First-principles data

Hf [P6_3/mmc, No. 194], Sb in solid solution
functional: optB86b-vdW on r2SCAN geometries
remark: the same calculation in r2SCAN missed its lab check on differences between solutes
equilibrium activation enthalpy of vacancy-assisted diffusion, with its most stable site as the zero of energy: 3.00 eV